Simulation summary

## Cs2WSe4 (space group Pnma)
r2SCAN+rVV10 results
modulus of rigidity: 9 GPa
elastic modulus: 22 GPa

## CoCu₂O₄ (space group C2/m)
r2SCAN meta-GGA results
modulus of rigidity: 54 GPa
elastic modulus: 146 GPa

## VPtO₄ (space group I4₁md)
r2SCAN+U results
modulus of rigidity: 107 GPa
elastic modulus: 283 GPa

## layered perovskite Ti₃La₂Na₂O₁₀
r2SCAN meta-GGA results
modulus of rigidity: 67 GPa
elastic modulus: 173 GPa

## Al₂Ca₃P₄ (space group C2/c)
r2SCAN meta-GGA results
modulus of rigidity: 39 GPa
elastic modulus: 98 GPa

## chalcopyrite-type zinc tin diphosphide
r2SCAN meta-GGA results
modulus of rigidity: 44 GPa
elastic modulus: 109 GPa

## Th₂B₂C₃ (space group Pnnm)
r2SCAN meta-GGA results
modulus of rigidity: 98 GPa
elastic modulus: 244 GPa

## olivine dicobalt silicate
r2SCAN+U results
modulus of rigidity: 62 GPa
elastic modulus: 163 GPa
measured: shear modulus 62 GPa (olivine, single crystal, 298 K, Hill average of single-crystal constants, resonance)

## Mo₇Ta (space group Immm)
r2SCAN meta-GGA results
modulus of rigidity: 121 GPa
elastic modulus: 314 GPa

## CdBaS₂ (space group Pmc2₁)
r2SCAN+rVV10 results
modulus of rigidity: 21 GPa
elastic modulus: 55 GPa

## Hf2ZnB2 (space group P-6m2)
r2SCAN meta-GGA results
modulus of rigidity: 50 GPa
elastic modulus: 136 GPa

## L12 IrMn₃
r2SCAN meta-GGA results
modulus of rigidity: 94 GPa
elastic modulus: 231 GPa